DFT results

At the DFT-r2SCAN level, TaNbCo4 (P-6m2) shows a density of states within about 0.4 eV of the Fermi energy of 1.178 states/eV per atom, a DOS spin polarization near E<sub>F</sub> of -17.29 % and a largest local spin magnetic moment μ<sub>spin</sub> of 1.773 Bohr magnetons. At the DFT-PBEsol level, a (001) film of Ca<sub>4</sub>PtAu (about 11 Å thick, orientation given in the ordered crystal's axes, with cadmium in place of the outermost calcium) shows a density of states within about 0.2 eV of the Fermi energy of 0.622 states/eV per atom. According to r2SCAN+rVV10, orthorhombic Ti<sub>2</sub>V<sub>2</sub>Mn (Fmmm) has a density of states within about 0.4 eV of the Fermi energy of 1.167 states/eV per atom. At the rVV10 level, a N atom occupying a S lattice site (N_{S}) (site 1 of 6) in HfZrTiS6 (P3m1, No. 156) (1/24 substitution) shows a computed HOMO-LUMO energy gap ΔE<sub>HL</sub> of 0.000 eV. At the PET-OMAD-S (machine-learned potential) level, neutral antisite Au on the Mg sublattice (Au<sub>Mg</sub>) (site 2 of 2) in orthorhombic Mg<sub>2</sub>Au (Pnma) (Au-rich limit, 24-atom supercell) shows a formation enthalpy of -0.82 eV. According to DFT-HSE06, a neutral Hf-on-Zr antisite in Hf4ZrN4 (I4/m) (36-atom cell) has a density of states within about 0.4 eV of the Fermi energy of 0.317 states/eV per atom. At the TM level, wolframite-type MgMoO<sub>4</sub> (remark: doubtful: it includes the strain energy of another functional's geometry) shows a formation energy from the elements of -2.34 eV/atom. In the lab, MgMoO4 (C2/m) shows a formation enthalpy of -329.9 kcal/mol (298 K). At the DFT-PBEsol level, triclinic RbCdInI<sub>5</sub>Br (P1) shows an ε<sub>∞</sub> (isotropic average) of 4.024 and a long-wavelength refractive index n<sub>∞</sub> averaged over polarisation directions of 2.006. According to DFT-r2SCAN, Pd on the Pt site (Pd<sub>Pt</sub>) (site 4 of 5) in triclinic Pt<sub>5</sub>Cu<sub>3</sub> (P1) (1-in-15 replacement) has a substitutional energy of 0.04 eV. According to DFT-r2SCAN, neutral Ar in an interstitial position (Ar<sub>i</sub>) in orthorhombic TlGaO<sub>2</sub> (Ima2) (supercell of 32 atoms) has a largest displacement magnitude among host-lattice atoms of 1.561 Å. At the r2SCAN-L level, O on the N site (O<sub>N</sub>) in cubic Y<sub>4</sub>N<sub>3</sub> (Pm-3m) (1-in-24 replacement) (remark: doubtful) shows a density of states within about 0.4 eV of the Fermi energy of 0.371 states/eV per atom. According to DFT-r2SCAN, a (100) film of NbNi8 (about 11 Å thick ({110} on the underlying cubic axes), with Pd for the outermost Ni) has a net magnetic moment μ of 0.30 μB per atom.